First-principles data

Q: What does r2SCAN meta-GGA give for Cu5S4 [I-42m]?
A: The modulus of rigidity (G) is 29.4 GPa, the Young's modulus is 79.6 GPa, the ν is 0.35, the theoretical density is 5.03 g/cm^3, the B is 90.1 GPa and the universal anisotropic index is 0.26.

Q: What does r2SCAN meta-GGA give for Ag3Zn2Ga4 [P3m1]?
A: The position of the reflectivity dip is 400 nm and the dip reflectance is 77 %.

Q: What does r2SCAN meta-GGA give for Y2Zn3In3 [Pmmm]?
A: The imaginary part of the interband dielectric function at 3 eV is 10 and the imaginary part of the interband dielectric function at 5 eV is 7.6.

Task: estimate the r2SCAN meta-GGA result for Sc3NiCu2 [Cmmm] (remark: metallic, and in good metals electrons carry most of the heat).
Answer: bulk/shear modulus ratio 2.27, longitudinal wave velocity 5.49 km s⁻¹, transverse speed of sound 2.89 km s⁻¹, average sound speed v_avg 3.23 km s⁻¹, Debye temperature T_D 378 K and minimum lattice thermal conductivity 0.97 W/m·K

Q: What does r2SCAN+U give for ZnNi2O4 [Cm]?
A: The net spin moment is 0.10 μB per atom.

Q: What does r2SCAN meta-GGA give for MgPd4Te [Amm2]?
A: The imaginary part of the interband dielectric function at 0.5 eV is 25, the imaginary part of the interband dielectric function at 0.75 eV is 26, the imaginary part of the interband dielectric function at 1 eV is 29, the imaginary part of the interband dielectric function at 1.25 eV is 28, the imaginary part of the interband dielectric function at 1.5 eV is 26 and the imaginary part of the interband dielectric function at 2 eV is 20.

Q: What does r2SCAN+rVV10 give for CsBeGaI4 [P2_1/m]?
A: The occupation n_5p per Cs atom is 6.0, the occupied Cs 5p band centre relative to the VBM is -7.91 eV, the occupation n_4s per Ga atom is 2.0, the occupied Ga 4s band centre relative to the VBM is -3.30 eV, the occupation n_4p per Ga atom is 1.0 and the occupation n_5p per I atom is 5.3.

Q: What does r2SCAN+U give for MoPO4 [Cmcm]?
A: The C44 is 77.0 GPa, the C55 is 104 GPa and the C66 is 43.0 GPa.

Task: estimate the r2SCAN+U+rVV10 result for InCrF3 [C2/m].
Answer: avg. Bader charge (In) 0.83 e, avg. Bader charge (Cr) 1.61 e and avg. Bader charge (F) -0.81 e

Q: What does r2SCAN meta-GGA give for NaBiCu2F8 [I422]?
A: The E_above_hull is 0.0 meV atom⁻¹, the cohesive energy per atom is 3.82 eV/atom, the theoretical density is 5.52 g/cm^3 and the formation energy E_f calculated with spin–orbit coupling (SOC) is -2.257 eV/atom.

Q: What does r2SCAN meta-GGA give for MgAuIn [P-62m]?
A: The Mg–Au nearest-neighbor distance is 2.76 Å and the Au–In nearest-neighbor distance is 2.92 Å.

Q: What does r2SCAN meta-GGA give for Y2NiSi3 [P6/mmm]?
A: The ħω_p (intraband, unscreened) is 3.36 eV, the minimum Drude plasma frequency over polarization directions is 3.16 eV, the lowest bulk plasmon energy is 15.88 eV, the percentage of solar radiation absorbed by an opaque slab is 51 %, the visible light transmittance of a 10 nm film is 28 % and the spectral width of the hyperbolic regime is 0.00 eV.